{"compound": "cubic Au(110) on a cubic CuBr(110) substrate", "method": "r²SCAN+rVV10", "d_min (film–substrate) [Å]": 2.68, "dipole potential step across the interface [eV]": 0.0449}
{"compound": "tetragonal Ta2Ni(110)/tetragonal Ba2TiSi2O8(100) Schottky contact", "method": "r²SCAN+rVV10 with HSE06 band edges", "remark": "this method failed a lab check: a barrier's change between two metals on one substrate", "n-type Schottky barrier height [eV]": 1.04, "p-type Schottky barrier height [eV]": 4.82}